formula  space group  case  theory  defect formation energy E^f for a mid-gap Fermi level [eV]
monoclinic Ag2Al2TeSe3  C2, #5  magnesium replacing aluminum, growth conditions giving the lowest defect formation energy  r²SCAN+rVV10 with HSE06 band edges  0.59